Simulation summary

rev-vdW-DF2 predicts that Sc(Me-amd)3 adsorbed on Al/Sc-terminated Al3Sc(111) precovered with 10.3 Sc per nm² (2.03 nm² cell, Me-amd: N,N'-dimethylacetamidinate) (remark: the surface itself rearranges) has a shortest scandium-scandium bond from adsorbate to surface of 2.85 Å, a nearest surface Sc distance from adsorbate N of 2.11 Å, a nearest surface Sc distance from adsorbate C of 2.30 Å, a nearest surface Sc distance from adsorbate H of 2.16 Å, a largest Sc-C bond length inside the adsorbate of 2.72 Å and an internal Sc-H bond length of the adsorbate of 2.26 Å.